DFT results

r²SCAN+U predicts that PuBrF₂ (Cmcm) has a magnetization M of 1.2 μB per atom.